Simulation summary

monoclinic zirconium dioxide (P21/c), Si–Ge complex (Si_Zr–Ge_Zr), charge +1, spin 1/2, about C1 symmetry, nucleus: O with 3 Zr at 2.03 to 2.21 Å, 2.79 Å from the atom with the most spin
functional: r2SCAN on HSE06 geometries
remark: in a test radical the isotropic part was over 25% off the all-electron value
isotropic ¹⁷O hyperfine coupling a: -6.20 MHz
axial ¹⁷O hyperfine coupling b (A∥ = a + 2b): -5.40 MHz

sapphire (aluminum oxide), Mg–Hf complex (Mg_Al–Hf_Al), charge -1, spin 1/2, about C3 symmetry, nucleus: O with 4 Al at 1.86 to 1.98 Å, 3.37 Å from the atom with the most spin, mean of 3 alike
functional: PBEsol on HSE06 geometries
isotropic ¹⁷O hyperfine coupling a: -35.1 MHz
axial ¹⁷O hyperfine coupling b (A∥ = a + 2b): -1.31 MHz
quadrupole coupling eQVzz/h of ¹⁷O: 2.12 MHz
net spin on the atom (in its Voronoi cell): 0.030 electrons

monoclinic hafnia (P21/c), Sr–Si complex (Sr_Hf–Si_Hf), charge -1, spin 1/2, about C1 symmetry, nucleus: O with 1 Si at 1.73 Å, 1 Hf at 2.26 Å and 1 Sr at 2.61 Å, 2.08 Å from the atom with the most spin
functional: PBEsol on HSE06 geometries
remark: this charge is never the stable one
isotropic ¹⁷O hyperfine coupling a: -56.2 MHz
axial ¹⁷O hyperfine coupling b (A∥ = a + 2b): -68.0 MHz
quadrupole coupling eQVzz/h of ¹⁷O: 6.83 MHz
net spin on the atom (in its Voronoi cell): 0.427 electrons

tetragonal germania, Ge-site Au, charge -1, spin 1, about D2h symmetry, nucleus: O with 2 Ge at 1.82 to 1.84 Å and 1 Au at 2.08 Å, 2.08 Å from the atom with the most spin, mean of 4 alike
functional: r2SCAN on HSE06 geometries
remark: in a test radical the isotropic part was over 25% off the all-electron value
isotropic ¹⁷O hyperfine coupling a: -51.3 MHz
axial ¹⁷O hyperfine coupling b (A∥ = a + 2b): -13.5 MHz

rocksalt magnesium oxide, vacancy–N complex (V_Mg–N_O), charge 0, spin 1/2, about Cs symmetry, nucleus: O with 5 Mg at 1.99 to 2.06 Å, 2.99 Å from the atom with the most spin
functional: PBEsol on HSE06 geometries
remark: this charge is never the stable one
isotropic ¹⁷O hyperfine coupling a: -7.98 MHz
axial ¹⁷O hyperfine coupling b (A∥ = a + 2b): -5.67 MHz
quadrupole coupling eQVzz/h of ¹⁷O: 1.00 MHz
net spin on the atom (in its Voronoi cell): 0.035 electrons

α-quartz SiO2 (P3221), Ge on Si's site next to interstitial Na, charge 0, spin 1/2, about C1 symmetry, nucleus: O with 1 Si at 1.60 Å, 1 Ge at 1.84 Å and 1 Na at 2.34 Å, 1.84 Å from the atom with the most spin
functional: DD-PBE0 on HSE06 geometries
remark: this charge is never the stable one
isotropic ¹⁷O hyperfine coupling a: -19.5 MHz
axial ¹⁷O hyperfine coupling b (A∥ = a + 2b): -4.13 MHz
quadrupole coupling eQVzz/h of ¹⁷O: -5.68 MHz
net spin on the atom (in its Voronoi cell): 0.023 electrons

hafnon (hafnium silicate), Si–La complex (Si_Hf–La_Hf), charge -2, spin 1/2, about C1 symmetry, nucleus: O with 1 Si at 1.59 Å and 1 Hf at 2.09 Å, 2.66 Å from the atom with the most spin
functional: r2SCAN on HSE06 geometries
remark: in a test radical the isotropic part was over 25% off the all-electron value
isotropic ¹⁷O hyperfine coupling a: -86.6 MHz
axial ¹⁷O hyperfine coupling b (A∥ = a + 2b): -6.31 MHz

HZO (HfZrO4) (Pc), Hf-site Co, polar orthorhombic phase, Hf and Zr in alternate (001) planes, charge -2, spin 3/2, about C1 symmetry, nucleus: O with 1 Hf at 2.09 Å, 2 Zr at 2.11 to 2.19 Å and 1 Co at 2.26 Å, 2.26 Å from the atom with the most spin
functional: DD-PBE0 on HSE06 geometries
isotropic ¹⁷O hyperfine coupling a: -9.06 MHz
axial ¹⁷O hyperfine coupling b (A∥ = a + 2b): -2.41 MHz
net spin on the atom (in its Voronoi cell): 0.030 electrons